Simulation summary

formula	space group	functional	mixing enthalpy with respect to I-42m Cu₂HgSnSe₄ and I-42m Cu₂HgSnS₄ [meV atom⁻¹]
SnHgCu₂Se₂S₂	Fmm2	r²SCAN	5.849
Cu2HgSnSeS3	Cm	GGA-PBEsol	2.193